[rev-vdW-DF2] NMe3 adsorbed on Ru(0001), with a quarter layer of O in hcp hollows (2×2), molecularly adsorbed at 0.99 per nm²: length of the shortest adsorbate-to-surface N-Ru bond = 2.43 Å
[vdW-DF2] imidazole adsorbed on bare RuO2(110), coverage 0.85 per nm², intact: length of the shortest adsorbate-to-surface N-Ru bond = 2.17 Å
[rev-vdW-DF2] NMe3 adsorbed on bare RuAl(110), molecularly adsorbed at 1.00 per nm²: length of the shortest adsorbate-to-surface N-Ru bond = 2.35 Å